CsTlCo2Cl8 (space group P-1) / r2SCAN+U+rVV10 shifted to the HSE06 gap / refractive index at 589 nm (at 24° from a) 1.94 / refractive index at 589 nm (at 41° from c) 2.26 / refractive index at 589 nm (at 49° from b) 2.36
BaFeP2O7 (space group P21/c) / r2SCAN+U shifted to the HSE06 gap / refractive index at 589 nm (at 33° from c) 1.69 / refractive index at 589 nm (along b) 1.69 / refractive index at 589 nm (at 10° from a) 1.70
AgHfCl6 (space group C2/m) / r2SCAN+rVV10 shifted to the HSE06 gap / refractive index at 589 nm (at 50° from c) 1.78 / refractive index at 589 nm (at 6° from b) 2.03 / refractive index at 589 nm (at 29° from a) 2.47
CaPtP2O7 (space group Imma) / r2SCAN shifted to the HSE06 gap / refractive index at 589 nm (along a) 2.03 / refractive index at 589 nm (along b) 1.82 / refractive index at 589 nm (along c) 1.85